First-principles data

r2SCAN+rVV10 gives hydroxylated monoclinic HfO₂(001) with 7.6×10¹⁴ bridging OH/cm², after adsorbing 3.8×10¹⁴ HCl/cm² (1.05 nm² cell) a pre-modification mean Bader charge of surface O that becomes bonded to 1 added H of -1.28 e, a mean QTAIM (Bader) atomic charge of surface O in the modified surface, 1 added H attached of -1.29 e, a ⟨d(O–Hf)⟩ of the intact back bonds before modification for surface O bonded to 1 of the added H atoms of 1.985 Å and a mean interatomic distance along intact O–Hf back bonds in the modified surface, for surface O binding 1 added H of 2.076 Å.